compound, space group, method, result
TiMo5Ga2, P-4m2, r2SCAN, unscreened plasma energy of free electrons 2.72 eV; least unscreened plasma energy over polarisations 2.53 eV; lowest plasmon 21.21 eV; sunlight absorbed by an opaque piece 38 %; daylight through a 10 nm film 15 %; width of hyperbolic range 0.00 eV
CsTl2ScCl6, R-3, r2SCAN+rVV10, electron mass (in the ab plane) 4.6 m_e; electron mass (along c) 3.6 m_e
La2Te2S, Cmc21, HSE06, theoretical band gap 1.85 eV
XeF2, I4/mmm, r2SCAN+rVV10, bulk over shear modulus 1.65; longitudinal sound speed 2.61 km/s; transverse sound speed 1.51 km/s; mean sound speed 1.68 km/s; Debye temperature 183 K; minimum lattice thermal conductivity 0.42 W/(m K)